Calculated properties

At the DFT (LDA) level, indium-doped wurtzite Ga0.75Sc0.25N (2.08% of cation sites) (0 GPa, Ga35Sc12InN48 quasirandom supercell, single configuration) (remark: not checked against measurements) shows a lattice constant a of 3.244 Å and a unit-cell parameter c of 5.163 Å.

According to r2SCAN+rVV10, the reaction EtOH → OEt* + H* (by O-H scission; EtOH = ethanol) on amorphous Al2O3 with 7.2 OH per nm² (1.11 nm² cell) (remark: one patch of a glass that a learned potential made; the product is barely a minimum; the slab has a lower form) has a bond distance of the new H-O bond in the final state of 1.03 Å and a bond distance of the new O-Al bond in the final state of 1.79 Å.

At the DD-RSH-CAM level, an interstitial B atom in zinc-blende gallium arsenide shows a nearest-neighbor B-Ga distance (charge state +1) of 1.98 Å and a nearest-neighbor B-Ga distance (charge state -1) of 1.99 Å.

According to rev-vdW-DF2, subsurface interstitial H under the Si-terminated NiSi2(111) surface (the most weakly bound atom of an adsorbed layer of 9.8 H atoms/nm² (5 per cell), with the others left on the surface, most stable site up to 2.58 Å deep) has a maximum host-atom displacement induced by all H atoms in the cell of 0.58 Å and an energy needed to deform the host lattice to accommodate all H atoms in the cell of 1.05 eV.